DFT results

r²SCAN+rVV10 on rescaled PBEsol geometries gives the open step edge parallel to [1-100] between (0001) terraces of Ru (space group No. 194) (stepped (11-28) face without reconstruction, monolayer steps, 5.4 Å terrace width, two alternating step edges averaged) (remark: this method missed its lab check; run without spin, though a magnetic state lies lower) a step formation energy per period of 1240 meV and a step formation energy per length of 265.1 meV/Å.
r²SCAN+rVV10 on rescaled PBEsol geometries gives the close-packed A-type ledge, whose riser is a square microfacet, on the (111) face (nitrogen termination) of TiN (space group No. 225) (unreconstructed monolayer-high step on vicinal (113) with 4.3 Å wide terraces, second most favorable edge termination in PBEsol at the midpoint of the chemical potential range, 3-fold Ti as its least coordinated atom, N-deficient by 1.3 atoms per step repeat compared with bulk plus terraces) (remark: this method missed its lab check; run without spin, though a magnetic state lies lower; the unreconstructed terrace may be unstable against steps) a step formation energy per period (chemical potentials midway between the pure elements' limits) of 214 meV, a step formation energy per length (chemical potentials midway between the pure elements' limits) of 71.4 meV/Å, a step formation energy per period (Ti-rich, at pure Ti's chemical potential) of -2514 meV and a step formation energy per period (N-rich, at pure N's chemical potential) of 2941 meV.
RPBE on rescaled PBEsol geometries predicts that the surface step with line direction [010] on the (100) plane of Cu (space group No. 225) (non-reconstructed (301) vicinal slab, 1 ML step height, 5.3 Å terrace width) (remark: the same calculation in r2SCAN+rVV10 missed its lab check) has a step formation energy per period of 244 meV and a step formation energy per length of 66.5 meV/Å.
RPBE on rescaled PBEsol geometries gives the ledge along [010] on the (100) surface terminated by the Al layer of RuAl (space group No. 221) (unreconstructed, one layer high, from the vicinal (501) surface with terraces 14.9 Å wide, second lowest-energy edge termination in PBEsol at midway chemical potentials, whose least coordinated atom is Al with 8 neighbours, with 0.5 fewer Al atoms per period than the crystal and its terraces would have) (remark: the same calculation in r2SCAN+rVV10 missed its lab check) a step formation energy per period (chemical potentials midway between the pure elements' limits) of 944 meV, a step formation energy per length (chemical potentials midway between the pure elements' limits) of 312.4 meV/Å, a step formation energy per period (Ru-rich, at pure Ru's chemical potential) of 629 meV and a step formation energy per period (Al-rich, at pure Al's chemical potential) of 1258 meV.